First-principles data

Calculations on an isolated Pt adatom on θ-TaN (0001) whose next N sites are all taken by NH (unreacted with the surface) with RPBE (remark: the same calculation in r2SCAN+rVV10 missed its lab check; another search's cluster is lower in this method; an idealized termination) yield an adsorption energy relative to the isolated gas-phase atom (positive = exothermic) of 1.16 eV.

Calculations on a single Bi adatom on the bare wurtzite ZnO(10-10) surface (unreacted with the surface) with PBEsol (remark: the same calculation in r2SCAN+rVV10 missed its lab check) yield an adsorption energy relative to the isolated gas-phase atom (positive = exothermic) of 1.65 eV.

With HSE06+D3(BJ)//r2SCAN+rVV10, we obtain for a single Ir adatom on hydroxylated monoclinic HfO2(-111), with 2.3 terminal OH and 2.3 bridging OH per nm² (including any reaction with the surface) (remark: the same calculation in r2SCAN+rVV10 missed its lab check; it reacts with the surface, and a lower structure may well be missing) an adsorption energy relative to the isolated gas-phase atom (positive = exothermic) of 3.85 eV.

With RPBE, we obtain for a single Nb adatom on clean RuAl(110) (unreacted with the surface) (remark: the same calculation in r2SCAN+rVV10 missed its lab check) an adsorption energy relative to the isolated gas-phase atom (positive = exothermic) of 5.87 eV.

With HSE06+D3(BJ)//r2SCAN+rVV10, we obtain for an adsorbed Zn monomer on the clean (0001) surface of beta-Si3N4 (unreacted with the surface) (remark: the same calculation in r2SCAN+rVV10 missed its lab check; the intact adatom is only metastable; the surface is metastable, as it has a lower form) an adsorption energy relative to the isolated gas-phase atom (positive = exothermic) of 1.74 eV.

With HSE06+D3(BJ)//r2SCAN+rVV10, we obtain for a single Bi adatom on clean InP(110) (unreacted with the surface) (remark: the same calculation in r2SCAN+rVV10 missed its lab check) an adsorption energy relative to the isolated gas-phase atom (positive = exothermic) of 2.07 eV.

With RPBE, we obtain for a single Ta adatom on TiN(111), with a full layer of F in the places of the next N (including any reaction with the surface) (remark: the same calculation in r2SCAN+rVV10 missed its lab check; it reacts with the surface, and a lower structure may well be missing; an idealized termination) an adsorption energy relative to the isolated gas-phase atom (positive = exothermic) of 4.39 eV.

Calculations on a single Fe adatom on monolayer 1T-HfS2 (unreacted with the surface) with rev-vdW-DF2 (remark: the same calculation in r2SCAN+rVV10 missed its lab check) yield an adsorption energy relative to the isolated gas-phase atom (positive = exothermic) of 3.88 eV.

Calculations on a single Mn adatom on clean TiC(100) (unreacted with the surface) with PBEsol (remark: the same calculation in r2SCAN+rVV10 missed its lab check) yield an adsorption energy relative to the isolated gas-phase atom (positive = exothermic) of 2.46 eV.

With r2SCAN+rVV10, we obtain for a single Nb adatom on Ir(111) (unreacted with the surface) (remark: this method missed its lab check) an adsorption energy relative to the isolated gas-phase atom (positive = exothermic) of 7.09 eV.

With HSE06+D3(BJ)//r2SCAN+rVV10, we obtain for a lone Ni adatom on an octahedrally coordinated (1T) PtSe2 monolayer (unreacted with the surface) (remark: the same calculation in r2SCAN+rVV10 missed its lab check) an adsorption energy relative to the isolated gas-phase atom (positive = exothermic) of 1.62 eV.

Calculations on a single Re adatom on α-cristobalite SiO2(101) with 4.9 single silanols per nm² (unreacted with the surface) with PBEsol (remark: the same calculation in r2SCAN+rVV10 missed its lab check; rests on an intact structure that is metastable against reacting with the surface) yield an adsorption energy relative to the isolated gas-phase atom (positive = exothermic) of 0.35 eV.

Calculations on a single Co atom adsorbed on the bare (001) surface of monoclinic WO3 (unreacted with the surface) with PBEsol (remark: the same calculation in r2SCAN+rVV10 missed its lab check; may include a change of the surface itself; an atom lies within the surface) yield an adsorption energy relative to the isolated gas-phase atom (positive = exothermic) of 4.44 eV.

Calculations on a Mg monomer on the bare WC(0001) surface with W termination (unreacted with the surface) with PBEsol (remark: the same calculation in r2SCAN+rVV10 missed its lab check) yield an adsorption energy relative to the isolated gas-phase atom (positive = exothermic) of 1.82 eV.

Calculations on a single Ta adatom on monolayer h-BN (unreacted with the surface) with PBEsol (remark: the same calculation in r2SCAN+rVV10 missed its lab check) yield an adsorption energy relative to the isolated gas-phase atom (positive = exothermic) of 1.12 eV.